crystal; symmetry; system; measured; method; result
GaAl2P2N; Imm2, no. 44; -; -; PBEsol0; calculated minimum vertical band gap 2.266 eV
Rb3TlCl4; I4/mmm, no. 139; -3% isotropic strain within the (100) plane; -; HSE06 hybrid DFT; calculated minimum vertical band gap 4.628 eV
Cd2Ta2O7; Fd-3m, no. 227; -; -; rVV10; calculated minimum vertical band gap 2.395 eV
Ca2MgB2O6; C2/m, no. 12; -; -; HSE06 hybrid DFT; calculated minimum vertical band gap 6.341 eV
BeO; P6_3/m, no. 176; at 4.5 GPa; BeO (P63mc) at ambient pressure: band gap = 10.59 eV (ground-state structure, not zinc-blende); mBJ; calculated minimum vertical band gap 9.499 eV
ordered Cs0.5Na0.5ZnP; P-3m1, no. 164; -; -; HSE06 hybrid DFT; calculated minimum vertical band gap 1.579 eV
Ca4ZnO5; I4, no. 79; -; -; HISS; "calculated minimum vertical band gap 5.996 eV; G_VRH 73.69 GPa; Young's modulus (Voigt–Reuss–Hill average) 183.8 GPa; elastic tensor component C11 227.7 GPa; elastic tensor component C12 94.37 GPa; elastic tensor component C13 66.11 GPa"
RbScO2; P6_3/mmc, no. 194; -1% [1-100] uniaxial strain; -; CAM-B3LYP; "calculated minimum vertical band gap 8.747 eV; E_strained − E_unstrained 0.966 meV per atom; axial stress under uniaxial loading (tensile positive) -2.117 GPa"